Simulation summary

| formula | symmetry | case | theory | remark | result |
|---|---|---|---|---|---|
| sodium lithium iron fluoride (NaLiFe2F6) | Amm2 | +0.5% [100] uniaxial strain | GGA-PBEsol | - | maximum atom-resolved spin moment 3.644 μB; strain energy per atom 0.016 meV/atom; tension-positive uniaxial stress 0.195 GPa |
| platinum palladium nickel silicide (PtPdNiSi6) | Imm2 | - | WC | doubtful: it includes the strain energy of another functional's geometry | enthalpy of formation -0.39 eV atom⁻¹ |